Calculated properties

Calculations on PtCoO2 delafossite with r²SCAN yield a ΔEf of -1.10 eV atom⁻¹.

With MACE-MPA-0 (machine-learned potential), we obtain for SnSi2O6 (space group No. 15) a ΔEf of -2.53 eV atom⁻¹.